An In atom (with a share of the trapped electrons; neighbours O at 2.20, 2.21, 2.23, 2.25 and 2.25 Å; nearest metal In at 2.78 Å; 2.31 Å from the defect) at interstitial H (charge -1; as a hydroxyl; nearest metals Zn at 2.2 Å, In at 2.3 Å, In at 2.6 Å, In at 2.8 Å and In at 3.4 Å) in amorphous In-Zn-O with In:Zn = 5:1 was studied in HSE06 on r2SCAN geometries (remark: such values missed their lab check, which had only other elements; a learned potential made the glass; it may ionize in a larger cell; metals trap two of the electrons, and in HSE06 such forms are almost never as stable as charge +1), where its ¹¹⁵In NMR quadrupolar coupling parameter C_Q equals 213 MHz and its quadrupolar asymmetry parameter η_Q equals 0.11. Within r2SCAN meta-GGA, an In atom (bonded to 6 O at 2.12 to 2.65 Å) in amorphous In-Ga-O with In:Ga = 2:1 (defect-free, quenched sample 8) (remark: such values missed their lab check, which had only other elements; a learned potential made the glass) is found to have a ¹¹⁵In NMR quadrupolar coupling parameter C_Q of -250 MHz and a quadrupolar asymmetry parameter η_Q of 0.52.